Within r2SCAN, Al_Ni in NiBa₃O₄ (R3̄c, rhombohedral) (1 in 4) is found to have a net spin moment of the cell of 5 μB and a largest spin moment on one atom of 1.309 μB.

Sn₃Si₁₃ (Pm, monoclinic) was studied in HSE06, where its calculated widest gap near the Fermi level equals 0.475 eV and its calculated gap between filled and empty levels equals 0.475 eV.

The (110) surface of Mg3Y2Sc (P4/mmm) (10.4 Å film) was studied in mTASK, where its density of states within about 0.2 eV of the Fermi level equals 1.105 states/eV per atom.

Within optPBE-vdW, an ultrathin sheet of ZrHfS₄ (C2/m, monoclinic) (2 layers) is found to have an ionization potential of 6.6 eV.

The (11-20) surface of Ba2Pt6AlP (R-3m) (13.1 Å film) was studied in r²SCAN+SOC (remark: doubtful: it includes the strain energy of another functional's geometry), where its surface energy equals 1.1 J/m².

Within r2SCAN, Al₃NiRhIr (P3m1, trigonal) is found to have a density of states within about 0.4 eV of the Fermi level of 0.479 states/eV per atom.

GaScO₃ (R3, rhombohedral) was studied in r²SCAN+D3(BJ)-ATM, where its calculated widest gap near the Fermi level equals 4.743 eV and its calculated gap between filled and empty levels equals 4.743 eV.

N_S in 1T-NbS₂ (1 in 18) was studied in OFR2, where its density of states within about 0.4 eV of the Fermi level equals 0.453 states/eV per atom.